1. FeMn (space group P4/mmm, No. 123): DFT (r2SCAN) volume 10 Å³ per atom